PBEsol run on AlCd8 in I4/mmm, tetragonal finished: cell volume per atom = 20.6 A^3/atom
r2SCAN run on Mo2As3 in C2/m, monoclinic finished: cell volume per atom = 17.4 A^3/atom
PBEsol run on AlCo2Mn in P4/mmm, tetragonal finished: cell volume per atom = 11.1 A^3/atom
LDA run on C10H12N4O5Te in P1, triclinic (remark: doubtful: it includes the strain energy of another functional's geometry) finished: formation energy per atom = -0.50 eV/atom
r2SCAN run on Ca2SrBaTe8 in P422, tetragonal finished: conduction-band effective mass = 0.43 mₑ
r2SCAN+D3(BJ) run on C2H2N4O12 in P2_1/c, monoclinic, -1.2% equibiaxial strain in (010) finished: maximum first-shell bond length around oxygen = 1.472 angstrom, strain along the (010) plane normal = 0.770 %
PBEsol+DMFT run on Fe2Pt6CuAg in Cm finished: largest screened d-shell local moment in the paramagnetic phase = 2.846 Bohr magnetons, highest instantaneous on-site magnetic moment of the d electrons = 2.995 Bohr magnetons
r2SCAN run on NaKFrSb in P-3m1, trigonal finished: second-order elastic constant C13 = 7.26 GPa, second-order elastic constant C33 = 10.76 GPa, second-order elastic constant C44 = 7.89 GPa, polycrystalline Poisson's ratio ν (Hill average) = 0.227, longitudinal sound velocity vl (polycrystalline) = 2.334 km s⁻¹, polycrystalline shear wave velocity = 1.387 km s⁻¹